Simulation summary

With DFT-r2SCAN, we obtain for Ta2GaC MAX phase an EFG Vzz (Ta) of 9.25 ×10²¹ V/m², an asymmetry parameter of the electric field gradient at Ta of 0.00, an abs(CQ) for Ta of 709 MHz, a highest ν_NQR(Ta) of 152 MHz, an EFG Vzz (Ga) of -12.8 ×10²¹ V/m² and an asymmetry parameter of the electric field gradient at Ga of 0.00.

Calculations on SrCa2IrO5 [Immm] with DFT-r2SCAN yield an EFG Vzz (Sr) of 4.05 ×10²¹ V/m², an asymmetry parameter of the electric field gradient at Sr of 0.69, an abs(CQ) for Sr of 29.9 MHz, a highest ν_NQR(Sr) of 4.78 MHz, an EFG Vzz (Ca) of 1.88 ×10²¹ V/m² and an asymmetry parameter of the electric field gradient at Ca of 0.83.

With r2SCAN+U, we obtain for delafossite silver chromite an EFG Vzz (Ag) of -17.4 ×10²¹ V/m², an asymmetry parameter of the electric field gradient at Ag of 0.00, an EFG Vzz (Cr) of 2.20 ×10²¹ V/m², an asymmetry parameter of the electric field gradient at Cr of 0.00, an abs(CQ) for Cr of 7.97 MHz and a highest ν_NQR(Cr) of 3.98 MHz.

Calculations on LaPd2F11 [I4/mcm] with DFT-r2SCAN yield an EFG Vzz (La) of 6.77 ×10²¹ V/m², an asymmetry parameter of the electric field gradient at La of 0.00, an abs(CQ) for La of 33.7 MHz and a highest ν_NQR(La) of 7.22 MHz.